First-principles data

Crystal	Space group	Method	Result
scandium hafnium germanide (ScHf2Ge2)	No. 127	r2SCAN	average Bader charge of Sc 1.37 e; average Bader charge of Hf 1.10 e; average Bader charge of Ge -1.79 e
tantalum manganese iron silicide (TaMnFeSi)	No. 216	HSE06	calculated band-gap energy 1.3 eV
Ba2AgTeO6	No. 225	r2SCAN	silver electric field gradient (V_zz) 0.00 ×10²¹ V/m²; barium electric field gradient (V_zz) 0.00 ×10²¹ V/m²; tellurium electric field gradient (V_zz) 0.00 ×10²¹ V/m²; oxygen electric field gradient (V_zz) 15.1 ×10²¹ V/m²; asymmetry parameter of the electric field gradient at O 0.00; unsigned quadrupole coupling constant (QCC) of O 9.32 MHz
I-AuBr	I41/amd	r2SCAN+rVV10	calculated E_g^dir (with SOC) 1.69 eV
C12H13CdNO6S2	No. 4	r2SCAN+rVV10	m_h* (DOS) 3.2 m_0; valence band effective density of states N_v at 300 K 1.4e+20 cm^-3; energy separation between the two highest valence bands 0.00 eV
C16H20O	No. 4	r2SCAN+rVV10	hull distance 156 meV/atom; E_coh 4.76 eV atom⁻¹; mass per unit volume 1.20 g/cm^3
NbCo4Ga intermetallic	No. 216	r2SCAN	Fermi-level density of states 0.89 per eV per atom
Sr2AgAu3Ge4	P-4m2	r2SCAN	modulus of rigidity 23.7 GPa; modulus of elasticity in tension 64.6 GPa; Poisson coefficient 0.36; mass per unit volume 8.99 g/cm^3; bulk modulus 77.4 GPa; universal anisotropy index A^U 0.20